Q: What does DFT (r2SCAN) give for SrAgP3O9 (P-1)?
A: The P–O nearest-neighbor distance is 1.48 Å, the Ag–O nearest-neighbor distance is 2.38 Å and the Sr–O nearest-neighbor distance is 2.48 Å.

Q: What does DFT (r2SCAN) give for CaAg8Al4 (I4/mmm)?
A: The density of states at the Fermi energy is 0.26 per eV per atom.

Q: What does DFT (r2SCAN) give for Pb4VO5(BO3) (No. 14)?
A: The 2p orbital population per B atom (occupied states) is 1.0, the barycentre of the filled part of the B 2p band referenced to the valence band edge Ev is -4.51 eV, the 2p orbital population per O atom (occupied states) is 4.9 and the barycentre of the filled part of the O 2p band referenced to the valence band edge Ev is -2.61 eV.

Task: estimate the DFT (r2SCAN) result for Ta2V4Ga3N3 (No. 15).
Answer: electric field gradient Vzz at Ta 2.77 ×10²¹ V/m², EFG asymmetry parameter η at the Ta site 0.80, size of the Ta NMR quadrupolar coupling CQ 213 MHz and highest NQR transition frequency for Ta 42.4 MHz

Task: estimate the DFT (r2SCAN) result for Ba2Cu2ThS5 (No. 12).
Answer: bulk/shear modulus ratio 1.76, longitudinal sound velocity 4.11 km/s, shear wave velocity 2.34 km/s, mean acoustic wave velocity 2.60 km/s, Debye characteristic temperature 268 K and minimum lattice contribution to the thermal conductivity 0.59 W/(m K)

Task: estimate the r2SCAN+SOC result for RbZn4P3 (P4/mmm).
Answer: energy separation of the spin-split valence bands 0.00 meV, valence-band spin-splitting coefficient α 0.00 eV Å, conduction-band spin splitting 0.00 meV and conduction-band spin-splitting coefficient α 0.00 eV Å

Task: estimate the r2SCAN+U result for Tl2PuBr6 (No. 14).
Answer: unsigned on-site spin magnetic moment (Pu, w/ SOC) 3.84 Bohr magnetons and total spin mag. moment incl. SO coupling 3.87 μB per formula unit

Q: What does DFT (r2SCAN) give for Rb2Pa2O5F2 (I4/mmm)?
A: The enthalpy of formation is -3.48 eV atom⁻¹.

Task: estimate the DFT (r2SCAN) result for ZrS2 (zirconium disulfide) (No. 11).
Answer: Zr–S nearest-neighbor distance 2.54 Å

Task: estimate the DFT (r2SCAN) result for Zr2FeZn (No. 123).
Answer: color coordinate L* 76, a* (CIELAB colour) 0.00, colour coordinate b* -1 and C* value in CIELAB color space 1

Task: estimate the hybrid DFT (HSE06) result for C21H14NOP (No. 4).
Answer: calculated min. direct gap 3.06 eV and calculated E_gap with SO coupling 3.06 eV

Task: estimate the r2SCAN+rVV10 result for BaPtAgSb2 (P4/nmm).
Answer: imaginary dielectric function ε2 (interband only) at 3 eV 11 and imaginary dielectric function ε2 (interband only) at 5 eV 7.1

Task: estimate the DFT (r2SCAN) result for Zr2MnOs3 (No. 166).
Answer: volume per atom 16.5 Å^3/atom

Task: estimate the r2SCAN+rVV10 result for C13H12Cl2FeN3O3 (No. 2).
Answer: electric field gradient Vzz at Fe -4.50 ×10²¹ V/m² and EFG asymmetry parameter η at the Fe site 0.91

Task: estimate the r2SCAN+U result for MnIn2TiO6 (No. 146).
Answer: 3d orbital population per Mn atom (occupied states) 5.2, barycentre of the filled part of the Mn 3d band referenced to the valence band edge Ev -2.46 eV, 5s orbital population per In atom (occupied states) 0.5, barycentre of the filled part of the In 5s band referenced to the valence band edge Ev -6.23 eV, 5p orbital population per In atom (occupied states) 0.7 and barycentre of the filled part of the In 5p band referenced to the valence band edge Ev -4.62 eV

Q: What does DFT (r2SCAN) give for Ca2Pt3AuAl4 (No. 115)?
A: The unscreened Drude ħω_p is 4.97 eV, the lowest of the three principal unscreened plasma energies is 3.85 eV, the lowest volume plasmon energy Ep is 11.91 eV, the plasmonic figure of merit −ε′/ε″ at 633 nm is 1.1, the solar energy absorption of an opaque layer is 27 % and the fraction of daylight transmitted by a 10-nm-thick film is 34 %.

Q: What does DFT (r2SCAN) give for CaY2Zn (P4/mmm)?
A: The Re(ε) at 633 nm is -7.1 and the absorptive part ε2 of the complex permittivity for 633 nm light is 17.

Q: What does DFT (r2SCAN) give for ordered LaMg0.2Zn0.8 (No. 123)?
A: The volume per atom is 27.4 Å^3/atom.

Task: estimate the DFT (r2SCAN) result for Y6Ag2Ge (No. 189).
Answer: net magnetization 0.40 μ_B/atom

Q: What does r2SCAN+rVV10 give for Na4CeNp3Te8 (R-3m)?
A: The Js is 0.29 T.

Q: What does DFT (r2SCAN) give for Li2CrOsO6 (No. 14)?
A: The calculated E_gap with SO coupling is 0.00 eV.

Task: estimate the DFT (r2SCAN) result for NiRh2Ir (No. 12).
Answer: maximum local spin magnetic moment μ_spin within a sphere 0.65 Bohr magnetons

Q: What does r2SCAN+rVV10 give for C19H11Cl2F3N4O (No. 9)?
A: The electric field gradient Vzz at O is -15.0 ×10²¹ V/m², the EFG asymmetry parameter η at the O site is 0.10, the size of the O NMR quadrupolar coupling CQ is 9.32 MHz and the highest NQR transition frequency for O is 2.79 MHz.

Task: estimate the DFT (r2SCAN) result for W2Mo6Cr (No. 164).
Answer: single-crystal elastic constant C11 422 GPa, single-crystal elastic constant C12 160 GPa, single-crystal elastic constant C13 185 GPa, single-crystal elastic constant C33 393 GPa, single-crystal elastic constant C44 146 GPa and single-crystal elastic constant C14 26.0 GPa